We ran PBE0-D3(BJ)//ωB97X-D3(BJ) on the gas-phase reaction e + GaH2(OH) → GaH(OH) + H⁺ + 2e (remark: not checked against measurements) and found that its thermochemical onset at 0 K is 16.84 eV.

We ran r2SCAN-D4//ωB97X-D3(BJ) on the gas-phase ion-pair formation e⁻ + Rh(iPr-amd)(CO)2 → Rh(iPr-amd)(CO)⁻ + CO⁺ + e⁻ (iPr-amd: N,N'-diisopropylacetamidinato) (remark: not checked against measurements) and found that its thermochemical onset at 0 K is 15.02 eV.